Calculated properties

Q: What does PBE give for Al2NPSr4 (Amm2, no. 38)?
A: The enthalpy of formation is -0.38 eV atom⁻¹.

Q: What does LDA give for Al6Te7 (P21/m) (remark: doubtful: it includes the strain energy of another functional's geometry)?
A: The enthalpy of formation is -0.29 eV atom⁻¹.